A neutral Zn vacancy in Pd8Zn2P (P4/mmm) (44-atom cell) was studied in HSE06, where its density of states N(E) averaged over approximately EF ± 0.4 eV equals 0.446 states/eV per atom.
Within LDA, an aluminum-for-bismuth substitution in skippenite (Bi₂Se₂Te) (1/14 substitution) (remark: doubtful: it includes the strain energy of another functional's geometry) is found to have a substitution energy E_sub of -0.6 eV.
Within MACE-MPA-0+D3(BJ) (machine-learned potential), a neutral nitrogen vacancy (site 3 of 8) in ordered In₀.₁₂₅Al₀.₈₇₅N (Pm) (32-atom host supercell, chemical potentials taken from the elemental phases) is found to have a formation enthalpy of 3.6 eV.
Neutral mercury on the tellurium site (site 6 of 6) in CdHg₅Te₆ (P1) (24-atom host supercell, chemical potentials taken from the elemental phases) was studied in HSE06 (remark: doubtful: it includes the strain energy of another functional's geometry), where its formation enthalpy equals 1.7 eV.